DFT results

- β-PbO2, +0.5% biaxial strain in the (110) plane: HSE12s (remark: doubtful: so small a gap may close between the k-points) calculated band gap 0.05 eV; vs experiment: unstrained PbO2 (β, P42/mnm): optical gap = 1.7 eV